1. Pd3Ti2 (Cmcm, no. 63): DFT (r2SCAN) spectral width of the hyperbolic region 0.00 eV, CIELAB chroma C*_ab 3, L* 75, a* value -3, CIELAB b* 1, minimum plasma energy over polarizations 2.70 eV